TM gives B1 Ga2 In2 N5 (R3m, no. 160) a calculated bandgap of 0.17 eV. r²SCAN+SOC gives TaTiSi4 (P2/c) (-0.75% biaxial strain in the (100) plane) a calculated bandgap of 0.00 eV. rMS-RPBEl gives 1T-tantalum disulfide a calculated bandgap of 0.00 eV. TASK predicts that Br2 Pd1 S6 (P-1, no. 2) (uniaxially strained by -0.5% along [001]) has a calculated bandgap of 1.38 eV. HSE06 predicts that C2 Ta1 Ti3 Tl2 (P3m1, no. 156) (under 1.5 GPa) has a calculated bandgap of 0.00 eV. PBE0 gives Pb3 Te7 Zn4 (Cm, no. 8) a calculated bandgap of 2.01 eV. LAK predicts that Cd6 O8 Zr1 (Fm-3m, no. 225) (under 2 GPa) has a calculated bandgap of 1.05 eV. r2SCAN predicts that Cu3 Ga2 Pt2 (R3m, no. 160) (in the Pt2Cu3Al2 lattice) has a calculated bandgap of 0.00 eV. GW (G0W0@PBEsol) gives c-hafnium(IV) nitride (+1.5% equibiaxial strain in (110)) a calculated bandgap of 1.64 eV. In experiments on unstrained Hf3N4 (cubic Th3P4 type, I-43d), the band gap is 1.8 eV (nearly direct; spectroscopy combined with theory, soft X-ray spectroscopy). LDA predicts that Cs3RbI4 (Im-3m) has a calculated bandgap of 3.40 eV. PBEsol predicts that Nb5Ir (Cmmm) has a calculated bandgap of 0.00 eV. LDA predicts that TaZnTl2 (P4/mmm) has a calculated bandgap of 0.00 eV. HSE06+D3(BJ) gives C3H6O (P21/c) (at 3 GPa) a calculated bandgap of 5.22 eV. optB86b-vdW gives C20H20F6O4PS12 (P-1, no. 2) (under 3 GPa) a calculated bandgap of 0.00 eV. r²SCAN0 gives SrTaCl7 (P21/m) a calculated bandgap of 4.39 eV. PBEsol gives Al5 Nb1 (R32, no. 155) a calculated bandgap of 0.00 eV. HSE12s predicts that Al1 Gd3 O1 (P-4m2, no. 115) (under 3 GPa) has a calculated bandgap of 0.00 eV. r2SCAN predicts that AlGa (Pm-3m) has a calculated bandgap of 0.00 eV. r²SCAN+D3(BJ)-ATM gives Ag1 Bi1 S1 (P1, no. 1) a calculated bandgap of 0.00 eV. HSE06 predicts that Ge1 Mn1 Se4 (C2/m, no. 12) (alternating spin-up and spin-down (110) planes) has a calculated bandgap of 0.00 eV. HSE12 predicts that La2 N2 Se2 Ti1 (I4/mmm, no. 139) has a calculated bandgap of 1.24 eV. LDA gives C6 Mo2 Si3 V1 (P3m1, no. 156) (uniaxially strained by +1% along [1-100]) a calculated bandgap of 0.00 eV. HSE06 predicts that Ag1 Cu4 Ir1 (P3m1, no. 156) (uniaxially strained by +1% along [11-20]) has a calculated bandgap of 0.00 eV. revTPSS gives O9 Pb3 Sn1 Ti2 (Cm, no. 8) (uniaxially strained by -1.5% along [001]) a calculated bandgap of 2.36 eV. r²SCANh gives MgCrF5 (C2/c) (spins up-up-down-down) a calculated bandgap of 4.32 eV. LDA gives Hg1 Se2 Sn1 (I-42d, no. 122) a calculated bandgap of 0.46 eV. B3PW91 predicts that Al1 As7 Ga2 In5 P1 (Pm, no. 6) (-3% equibiaxial strain in (100)) has a calculated bandgap of 1.09 eV. PBEsol predicts that CaMgAg3AuIn2 (Cm) has a calculated bandgap of 0.00 eV. HSE06+D3(BJ) gives bismuth selenoiodide (BiSeI) (P2_1/m, no. 11) (ε_biax = +1% in the (100) plane, all other strains zero) a calculated bandgap of 1.87 eV. In experiments on unstrained BiSeI (Pnma), the optical gap is 1.28 eV (optical absorption). HSE06 predicts that Al8 Ta2 W1 (C2/m, no. 12) (uniaxially strained by -3% along [001]) has a calculated bandgap of 0.00 eV. vdW-DF gives Nb1 Sn2 Te8 Zr1 (Pm, no. 6) a calculated bandgap of 0.00 eV. HSE06 predicts that Ba4 Ni1 Pt1 (C2/m, no. 12) (in the Ba4PtPd lattice) has a calculated bandgap of 0.00 eV.